First-principles data

Within r²SCAN, Mo3Co2Ni in P-6m2 (on the lattice of Mo3Ru2Ni) is found to have a mean nearest-neighbor separation of 2.675 Å and a mean Co-site bond distance (CN = 12) of 2.715 Å.
Within r²SCAN, HfNbTi2N2 in Pm, #6 (same cell size and shape as HfZrTi2N2) is found to have a mean nearest-neighbor separation of 2.137 Å and a mean Nb-site bond distance (CN = 3) of 2.231 Å.
Within GGA-PBEsol, Ac4N2Se3 in C2/m, #12 (same cell size and shape as Ac4N2S3) is found to have a mean nearest-neighbor separation of 2.585 Å and a mean first-shell distance at the Se site of 3.124 Å.
Within r²SCAN, Ba2ZnCu in P4/mmm, #123 (same cell size and shape as Ba2AuCu) is found to have a mean nearest-neighbor separation of 3.415 Å and a mean Zn-site bond distance (CN = 8) of 3.461 Å.
BaSrCuAs2 in Cmc2_1, #36 ([001], [010] shear strain component = +1.5%) was studied in GGA-PBEsol, where its mean nearest-neighbor separation equals 2.731 Å, its minimum first-shell distance around Ba equals 3.120 Å and its largest Ba–ligand distance in the first coordination shell equals 3.896 Å.
IrNi5 in Cmmm (-2.25% biaxial strain in the (010) plane, other dimensions held) was studied in r²SCAN, where its mean nearest-neighbor separation equals 2.443 Å, its minimum first-shell distance around Ni equals 2.427 Å and its largest Ni–ligand distance in the first coordination shell equals 2.524 Å.
ZnV2O6 in Amm2 (+2% biaxial strain in the (001) plane, other dimensions held) was studied in r²SCAN, where its mean nearest-neighbor separation equals 1.753 Å and its largest V–ligand distance in the first coordination shell equals 1.851 Å.
BaNbO3 in Cmmm, #65 (same cell size and shape as SrNbO3) was studied in r²SCAN, where its mean nearest-neighbor separation equals 2.181 Å and its mean Ba-site bond distance (CN = 12) equals 2.850 Å.
Within r²SCAN, ZrSn2O6 in P-31m, #162 (same cell size and shape as ZrGe2O6) is found to have a mean nearest-neighbor separation of 1.980 Å and a mean Sn-site bond distance (CN = 6) of 1.975 Å.
Mn4S3Se in Cm, #8 (same cell size and shape as Cd4S3Se) was studied in r²SCAN, where its mean nearest-neighbor separation equals 2.550 Å and its mean Mn-site bond distance (CN = 4) equals 2.573 Å.
Ag2ScF5 in Immm (on the lattice of Ag2AlF5) was studied in r²SCAN, where its mean nearest-neighbor separation equals 2.040 Å and its mean Sc-site bond distance (CN = 6) equals 1.944 Å.
Mg2YCu2 in I4/mmm, #139 (same cell size and shape as Mg2YPd2) was studied in r²SCAN, where its mean nearest-neighbor separation equals 2.688 Å and its mean Cu-site bond distance (CN = 5) equals 2.688 Å.